Computed values

Within r²SCAN+rVV10, a slab model of the orthorhombic Pca21 ZrO<sub>2</sub> (111) surface (free-standing, 3 cation layers) (polar axis [001], H<sub>2</sub>O-covered surfaces (4 H<sub>2</sub>O/46 Å² each)) (remark: not checked against measurements) is found to have an average QTAIM charge of H<sub>2</sub>O with 1 cation neighbor at the surface with negative polarization charge of 0.00 e.